{"formula": "α-metallic uranium", "xc": "GGA-PBEsol", "B_0 [GPa]": 171, "observed": "bulk modulus = 105 GPa (alpha, polycrystal, 298 K, alpha rolled at 630 C, ultrasonic)"}
{"formula": "Cd2Hg2S3Se", "sg": "Pmm2", "xc": "MACE-MPA-0 (machine-learned potential)", "B_0 [GPa]": 46}